Simulation summary

Q: What does r²SCAN give for AlGaIr₂Fe₂Zr₂ (P4̄m2)?
A: The electrons per atom (filled shells, Ga 4s) is 1.2, the band centre from the Fermi level (filled shells, Ga 4s) is -7.37 eV, the electrons per atom (filled shells, Ga 4p) is 2.6, the band centre from the Fermi level (filled shells, Ga 4p) is -3.42 eV, the electrons per atom (filled shells, Al 3p) is 2.4 and the band centre from the Fermi level (filled shells, Al 3p) is -3.50 eV.

Q: What does r²SCAN give for SnInZn (P1̄)?
A: The electrons per atom (filled shells, Zn 3d) is 10, the band centre from the Fermi level (filled shells, Zn 3d) is -7.83 eV, the electrons per atom (filled shells, In 5s) is 1.4, the band centre from the Fermi level (filled shells, In 5s) is -5.04 eV, the electrons per atom (filled shells, In 5p) is 2.1 and the band centre from the Fermi level (filled shells, In 5p) is -3.62 eV.

Q: What does r²SCAN give for SnGaTi₆ (Pm3̄)?
A: The electrons per atom (filled shells, Sn 5s) is 1.3, the band centre from the Fermi level (filled shells, Sn 5s) is -8.34 eV, the electrons per atom (filled shells, Sn 5p) is 3.3 and the band centre from the Fermi level (filled shells, Sn 5p) is -3.07 eV.

Task: estimate the r²SCAN result for CaYPd2Ga2 (P-3m1).
Answer: electrons per atom (filled shells, Y 4d) 2.0, band centre from the Fermi level (filled shells, Y 4d) -2.56 eV, electrons per atom (filled shells, Pd 4d) 9.3, band centre from the Fermi level (filled shells, Pd 4d) -3.28 eV, electrons per atom (filled shells, Ga 4s) 1.3 and band centre from the Fermi level (filled shells, Ga 4s) -6.37 eV

Task: estimate the r²SCAN result for HfGa₅Y₃O₁₄ (P321).
Answer: electrons per atom (filled shells, Y 4d) 1.1, band centre from the valence band top (filled shells, Y 4d) -2.24 eV, electrons per atom (filled shells, Ga 4s) 0.5, band centre from the valence band top (filled shells, Ga 4s) -5.11 eV, electrons per atom (filled shells, Ga 4p) 0.8 and band centre from the valence band top (filled shells, Ga 4p) -3.04 eV

Task: estimate the r²SCAN result for Zr₃Cd₃AgF₂₀ (P6₃/m).
Answer: electrons per atom (filled shells, Ag 4d) 9.3, band centre from the valence band top (filled shells, Ag 4d) -1.66 eV, electrons per atom (filled shells, Cd 4d) 10, band centre from the valence band top (filled shells, Cd 4d) -5.23 eV, electrons per atom (filled shells, Zr 4d) 1.5 and band centre from the valence band top (filled shells, Zr 4d) -3.87 eV

Task: estimate the r2SCAN+U result for MnCaSiO₄ (Cmcm).
Answer: electrons per atom (filled shells, Mn 3d) 5.2, band centre from the valence band top (filled shells, Mn 3d) -2.31 eV, electrons per atom (filled shells, Si 3p) 0.9, band centre from the valence band top (filled shells, Si 3p) -4.64 eV, electrons per atom (filled shells, O 2p) 5.2 and band centre from the valence band top (filled shells, O 2p) -3.08 eV

Task: estimate the r²SCAN result for IrRuAcGe₂ (I4̄m2).
Answer: electrons per atom (filled shells, Ir 5d) 8.0, band centre from the Fermi level (filled shells, Ir 5d) -3.26 eV, electrons per atom (filled shells, Ge 4s) 1.3, band centre from the Fermi level (filled shells, Ge 4s) -9.54 eV, electrons per atom (filled shells, Ge 4p) 2.7 and band centre from the Fermi level (filled shells, Ge 4p) -3.86 eV

Q: What does r2SCAN+U give for SrCoP₂O₈ (R3̄)?
A: The electrons per atom (filled shells, Co 3d) is 6.9, the band centre from the valence band top (filled shells, Co 3d) is -3.71 eV, the electrons per atom (filled shells, P 3p) is 1.0, the band centre from the valence band top (filled shells, P 3p) is -4.99 eV, the electrons per atom (filled shells, O 2p) is 5.0 and the band centre from the valence band top (filled shells, O 2p) is -2.82 eV.

Q: What does r²SCAN give for CrBi₂O₆ (Aea2)?
A: The electrons per atom (filled shells, O 2p) is 4.8 and the band centre from the valence band top (filled shells, O 2p) is -2.72 eV.

Q: What does r²SCAN give for HfFeAs (P4/nmm)?
A: The electrons per atom (filled shells, Hf 5d) is 3.3, the band centre from the Fermi level (filled shells, Hf 5d) is -3.12 eV, the electrons per atom (filled shells, Fe 3d) is 6.8, the band centre from the Fermi level (filled shells, Fe 3d) is -3.06 eV, the electrons per atom (filled shells, As 4s) is 1.5 and the band centre from the Fermi level (filled shells, As 4s) is -12.97 eV.

Task: estimate the r²SCAN result for Ga₄Ir₂RhBa (R3̄m).
Answer: electrons per atom (filled shells, Ga 4s) 1.1, band centre from the Fermi level (filled shells, Ga 4s) -6.90 eV, electrons per atom (filled shells, Ga 4p) 2.2 and band centre from the Fermi level (filled shells, Ga 4p) -3.70 eV

Q: What does r²SCAN give for PbPd₂Gd₂ (P4/mbm)?
A: The electrons per atom (filled shells, Gd 5d) is 2.0, the band centre from the Fermi level (filled shells, Gd 5d) is -2.47 eV, the electrons per atom (filled shells, Gd 4f) is 7.1, the band centre from the Fermi level (filled shells, Gd 4f) is -5.51 eV, the electrons per atom (filled shells, Pd 4d) is 9.3 and the band centre from the Fermi level (filled shells, Pd 4d) is -3.36 eV.

Task: estimate the r²SCAN result for ZnAg₃Cl₆ (Cmc2₁).
Answer: electrons per atom (filled shells, Ag 4d) 9.8, band centre from the valence band top (filled shells, Ag 4d) -2.33 eV, electrons per atom (filled shells, Zn 3d) 10, band centre from the valence band top (filled shells, Zn 3d) -6.14 eV, electrons per atom (filled shells, Cl 3p) 5.6 and band centre from the valence band top (filled shells, Cl 3p) -2.72 eV

Q: What does r²SCAN give for Zn₂Au₂Ba₃ (Immm)?
A: The electrons per atom (filled shells, Ba 5p) is 6.0, the band centre from the Fermi level (filled shells, Ba 5p) is -14.24 eV, the electrons per atom (filled shells, Au 5d) is 9.8, the band centre from the Fermi level (filled shells, Au 5d) is -4.62 eV, the electrons per atom (filled shells, Zn 3d) is 10 and the band centre from the Fermi level (filled shells, Zn 3d) is -7.52 eV.

Q: What does r²SCAN give for HfTi2ZnN (P4/mmm)?
A: The electrons per atom (filled shells, N 2p) is 4.1 and the band centre from the Fermi level (filled shells, N 2p) is -5.62 eV.

Task: estimate the r²SCAN result for AuAg₂Ba (R3̄m).
Answer: electrons per atom (filled shells, Ba 5p) 6.0, band centre from the Fermi level (filled shells, Ba 5p) -14.22 eV, electrons per atom (filled shells, Ag 4d) 9.9, band centre from the Fermi level (filled shells, Ag 4d) -4.83 eV, electrons per atom (filled shells, Au 5d) 9.8 and band centre from the Fermi level (filled shells, Au 5d) -4.20 eV

Q: What does r²SCAN give for AlSc₃Ge₂ (Immm)?
A: The electrons per atom (filled shells, Sc 3d) is 1.9, the band centre from the Fermi level (filled shells, Sc 3d) is -1.85 eV, the electrons per atom (filled shells, Al 3p) is 2.3, the band centre from the Fermi level (filled shells, Al 3p) is -3.49 eV, the electrons per atom (filled shells, Ge 4s) is 1.4 and the band centre from the Fermi level (filled shells, Ge 4s) is -8.81 eV.

Q: What does r2SCAN+rVV10 give for C₁₆H₁₃NO₃S (P1̄)?
A: The electrons per atom (filled shells, N 2p) is 3.6, the band centre from the valence band top (filled shells, N 2p) is -3.13 eV, the electrons per atom (filled shells, S 3p) is 1.5 and the band centre from the valence band top (filled shells, S 3p) is -7.28 eV.

Q: What does r²SCAN give for Ag₅ScY₄ (P4/mmm)?
A: The electrons per atom (filled shells, Y 4d) is 2.1, the band centre from the Fermi level (filled shells, Y 4d) is -1.91 eV, the electrons per atom (filled shells, Sc 3d) is 1.8, the band centre from the Fermi level (filled shells, Sc 3d) is -1.66 eV, the electrons per atom (filled shells, Ag 4d) is 9.7 and the band centre from the Fermi level (filled shells, Ag 4d) is -5.25 eV.

Task: estimate the r²SCAN result for AuCoTh₂ (P2₁/m).
Answer: electrons per atom (filled shells, Th 6d) 2.9, band centre from the Fermi level (filled shells, Th 6d) -2.23 eV, electrons per atom (filled shells, Th 5f) 0.5, band centre from the Fermi level (filled shells, Th 5f) -1.65 eV, electrons per atom (filled shells, Co 3d) 7.9 and band centre from the Fermi level (filled shells, Co 3d) -1.86 eV

Q: What does r²SCAN give for In₃ZnBa₄ (P4/mmm)?
A: The electrons per atom (filled shells, In 5p) is 2.6 and the band centre from the Fermi level (filled shells, In 5p) is -0.98 eV.

Task: estimate the r²SCAN result for BaBePuN3 (P21/m).
Answer: electrons per atom (filled shells, Ba 5p) 5.9, band centre from the Fermi level (filled shells, Ba 5p) -13.03 eV, electrons per atom (filled shells, Pu 6d) 1.7, band centre from the Fermi level (filled shells, Pu 6d) -3.40 eV, electrons per atom (filled shells, Pu 5f) 4.9 and band centre from the Fermi level (filled shells, Pu 5f) -1.61 eV

Q: What does r²SCAN give for InAuMg (P6̄2m)?
A: The electrons per atom (filled shells, Au 5d) is 9.7, the band centre from the Fermi level (filled shells, Au 5d) is -5.21 eV, the electrons per atom (filled shells, In 5s) is 1.5, the band centre from the Fermi level (filled shells, In 5s) is -5.81 eV, the electrons per atom (filled shells, In 5p) is 2.8 and the band centre from the Fermi level (filled shells, In 5p) is -3.35 eV.